At the r²SCAN+rVV10 level, the Ir(111) surface carrying 1.3 adsorbed chlorine atoms per nm², with no termination before adsorption (0.76 nm² cell) (remark: from a provisional projection) shows a mean ICOHP of the intact back bonds to Ir before the modification (surface Ir bonded to 1 Cl of the added atoms) of -1.53 eV and a mean ICOHP of the intact back bonds to Ir after the modification (surface Ir bonded to 1 Cl of the added atoms) of -1.44 eV.